- Ir (Fm-3m), close-packed B-type step (triangular microfacet) on the (111) surface, no reconstruction, monolayer-high: LDA on rescaled PBEsol geometries (remark: the same calculation in r2SCAN+rVV10 missed its lab check) isolated-ledge energy per unit length extrapolated from vicinal surfaces with 5.5–14.9 Å wide terraces 246.8 meV/Å
- elementary step Al(C2H5)* + * → Al* + C2H5* on Al3Sc(111) (Al/Sc termination): rev-vdW-DF2 (remark: this method missed its lab check) activation energy (Ea) relative to the adsorbed reactant state 1.14 eV